First-principles data

NiNbP₈ [P-31c]
functional: r²SCAN
⟨q_Bader⟩(Nb): 1.42 e
⟨q_Bader⟩(Ni): 0.24 e
⟨q_Bader⟩(P): -0.21 e

PaCuCsS₄ [P2₁/m]
functional: r2SCAN+rVV10
⟨q_Bader⟩(Cs): 0.81 e
⟨q_Bader⟩(Cu): 0.51 e
⟨q_Bader⟩(Pa): 2.31 e
⟨q_Bader⟩(S): -0.91 e

HI₃O₈ [P2₁/c]
functional: r2SCAN+rVV10
⟨q_Bader⟩(H): 0.66 e
⟨q_Bader⟩(I): 2.74 e
⟨q_Bader⟩(O): -1.11 e

Au₄HfSc [P4/mmm]
functional: r²SCAN
⟨q_Bader⟩(Sc): 1.71 e
⟨q_Bader⟩(Hf): 1.90 e
⟨q_Bader⟩(Au): -0.90 e

Cs₆H₅Br [C2/m]
functional: r2SCAN+rVV10
⟨q_Bader⟩(Cs): 0.78 e
⟨q_Bader⟩(H): -0.77 e
⟨q_Bader⟩(Br): -0.82 e

Sn₃TiCa₄Si₄O₂₀ [P-1]
functional: r²SCAN
⟨q_Bader⟩(Ca): 1.65 e
⟨q_Bader⟩(Ti): 2.40 e
⟨q_Bader⟩(Sn): 2.65 e
⟨q_Bader⟩(Si): 3.31 e
⟨q_Bader⟩(O): -1.51 e

K2CeSc2Se6 [C2/m]
functional: r2SCAN+rVV10
⟨q_Bader⟩(K): 0.81 e
⟨q_Bader⟩(Ce): 1.85 e
⟨q_Bader⟩(Sc): 1.81 e
⟨q_Bader⟩(Se): -1.18 e

InAg₅Sr [I-4m2]
functional: r²SCAN
⟨q_Bader⟩(Sr): 1.40 e
⟨q_Bader⟩(Ag): -0.34 e
⟨q_Bader⟩(In): 0.31 e

Ga₂PtPd₅ [Pbam]
functional: r²SCAN
⟨q_Bader⟩(Pd): -0.20 e
⟨q_Bader⟩(Pt): -0.53 e
⟨q_Bader⟩(Ga): 0.76 e

RhPbKCl₆ [P-31c]
functional: r2SCAN+rVV10
⟨q_Bader⟩(K): 0.87 e
⟨q_Bader⟩(Pb): 1.34 e
⟨q_Bader⟩(Rh): 1.05 e
⟨q_Bader⟩(Cl): -0.54 e

Cs₅SbSe₄Br₂ [Amm2]
functional: r2SCAN+rVV10
⟨q_Bader⟩(Cs): 0.81 e
⟨q_Bader⟩(Sb): 1.25 e
⟨q_Bader⟩(Se): -0.91 e
⟨q_Bader⟩(Br): -0.84 e

Ni₁₀NbY [Pmmm]
functional: r²SCAN
⟨q_Bader⟩(Y): 1.73 e
⟨q_Bader⟩(Nb): 1.41 e
⟨q_Bader⟩(Ni): -0.31 e